First-principles data

| Crystal | Case | Functional | Remark | Lower bound on log10 of the ratio of uptake rates, Cu(111) to SiOCH, at 250 °C | Maximum log10 ratio of uptake rates, Cu(111) over SiOCH, at 250 °C (upper bound) |
|---|---|---|---|---|---|
| bare Cu(111) vs. methylated amorphous SiO2 standing in for SiOCH, σ(Si-CH3) = 2.8 nm⁻², σ(OH) = 1.4 nm⁻² | initial uptake of SiH2I2 after the inhibitor butanethiol (100 Pa; a full layer wherever it stays), precursor at 10 Pa | transition-state theory on r²SCAN+rVV10 (no better than guessing on published processes) | this method missed its lab check on sticking probabilities; first steps on ideal surfaces, not a film's selectivity; one patch of a glass that a learned potential made; the limits are for a further step that takes 1 s or no time; the slab may have a lower form; this approach missed its lab check on selectivity | -13.7 | -11.0 |